DFT results

Formula	Space group	Case	Functional	Electron affinity [eV]
Sr3ScSb3	P2_1/c	(010) slab, top layer Sb, then Sr, a half-occupied layer of Sr, a half-occupied layer of Sr and ScSb2, from the bulk band edges	r2SCAN+rVV10	2.65
TiOBr	Pmmn	(001) slab, top layer Br, then Ti, from the bulk band edges	DFT-HSE06	4.14